DFT results

MACE-MPA-0 (machine-learned potential) run on triclinic HfTi2Si3O12 (P1, no. 1) finished: ΔH_f = -3.10 eV atom⁻¹
PET-OMAD-S+D3(BJ) (machine-learned potential) run on orthorhombic CsRbPdBrCl5 (Imm2, no. 44) finished: ΔH_f = -1.34 eV atom⁻¹